Computed values

Calculations on an O vacancy with added 2 F near the interface of SiO2 on relaxed Si0.25Ge0.75(001) (0.0 angstroms inside the SiO2 (amorphous) from interface 1) with r2SCAN (remark: one site in one model; shallow levels aren't counted) yield a stable charge state across the Si0.25Ge0.75 band gap of 0.00 e.